First-principles data

Q: What does G₀W₀@r2SCAN, before the exciton give for double perovskite Ba2ScNbO6?
A: The computed band gap by G0W0, before the exciton is 4.64 eV.

Q: What does G₀W₀@r2SCAN, before the exciton give for ordered Na0.75Li0.25CO2 (P-1, triclinic)?
A: The computed band gap by G0W0, before the exciton is 7.23 eV.

Q: What does G₀W₀@r2SCAN, before the exciton give for LiSi2P3 (Cmc2_1, orthorhombic)?
A: The computed band gap by G0W0, before the exciton is 2.40 eV.

Q: What does G₀W₀@r2SCAN, before the exciton give for samarium tantalate (C2/c, monoclinic) (remark: 4f levels left out)?
A: The computed band gap by G0W0, before the exciton is 6.30 eV.

Task: estimate the G₀W₀@r2SCAN, before the exciton result for Ga5O6N (P6_3mc, hexagonal).
Answer: computed band gap by G0W0, before the exciton 4.60 eV

Q: What does G₀W₀@r2SCAN, before the exciton give for aluminum antimonate (I4_1md, tetragonal)?
A: The computed band gap by G0W0, before the exciton is 4.42 eV.

Q: What does G₀W₀@r2SCAN, before the exciton give for Sr2Si3O8 (P2_1/c, monoclinic)?
A: The computed band gap by G0W0, before the exciton is 7.65 eV.

Task: estimate the G₀W₀@r2SCAN, before the exciton result for CaAl2ThO6 (Pmn2_1, orthorhombic).
Answer: computed band gap by G0W0, before the exciton 8.60 eV

Task: estimate the G₀W₀@r2SCAN, before the exciton result for Cs2GeTeSe2 (C2/m).
Answer: computed band gap by G0W0, before the exciton 2.37 eV

Task: estimate the G₀W₀@r2SCAN, before the exciton result for Cs(H2S)(SeH) (Cm, monoclinic).
Answer: computed band gap by G0W0, before the exciton 5.54 eV

Task: estimate the G₀W₀@r2SCAN, before the exciton result for Rb2Pb2Ti2O7 (P-3m1).
Answer: computed band gap by G0W0, before the exciton 5.05 eV